Computed values

1. TlPSe2S [Cmmm]: DFT-HSE06 calculated band-gap energy 1.58 eV
2. cubic Na2CdPb [F-43m]: DFT-PBE calculated band-gap energy 0.00 eV
3. rock-salt ScN: DD-r2SCANH calculated band-gap energy 0.88 eV; vs lab value: band gap = 0.9 eV
4. monoclinic TlLa2IO8 [C2/m]: DFT-HSE06 calculated band-gap energy 3.12 eV
5. orthorhombic PbTmBiS4 [Pnma]: r2SCAN+rVV10 (remark: 4f levels left out) calculated band-gap energy 1.60 eV
6. monoclinic Sr2(CO3)(SeO3) [P21/m]: DFT-HSE06 calculated band-gap energy 5.93 eV
7. Heusler Ir2MnAl [Fm-3m]: DFT-r2SCAN calculated band-gap energy 0.00 eV
8. triclinic Zn2(HPO3)2·5H2O [P-1]: DFT-HSE06 calculated band-gap energy 7.07 eV
9. rhombohedral K4Po3 [R-3m], start: r²SCAN: GW (G0W0 from r2SCAN) calculated band-gap energy 2.19 eV
10. V2O5 [Cc]: GW (G0W0 from r2SCAN) calculated band-gap energy 3.03 eV; vs lab value: V2O5 (Pmmn): band gap = 2.17 eV (n-type, bulk oxide)
11. Ga4SnTeSe3 [Pnma]: DFT-HSE06 calculated band-gap energy 1.83 eV
12. monoclinic Mg2TaN3 [C2/c]: DFT-HSE06 calculated band-gap energy 1.61 eV